Crystal, Space group, System, Method, Remark, "Ideal cleavage strength (rigid separation, estimated at the opening where the PBEsol stress peaks) [GPa]"
Fe, Im-3m, "decohesion at a (100) layer of interstitial hydrogen atoms, 3.22 H per nm² or 1 per 4 primitive cells of the plane, neutral cell, cut between atomic planes 1.39 Å apart", r²SCAN+rVV10 on rescaled PBEsol geometries, not checked against measurements, 34.5